DFT results

Crystal & Case & Functional & Mean bond length ⟨d(Ga–S)⟩ [Å] & Smallest intermolecular H–H separation [Å] & Shortest S···H contact between neighbouring molecules [Å] & Shortest C···H contact between neighbouring molecules [Å] \\
\hline
solid Ga2(C3H7S)6 (C3H7S has SMILES CC(C)[S-]) & molecular crystal, space group P-1, 1 formula unit per primitive cell, hypothetical packing copied from the Al analogue, an ordered model of a disordered crystal & rev-vdW-DF2 & 2.312 & 2.12 & 2.81 & 2.91 \\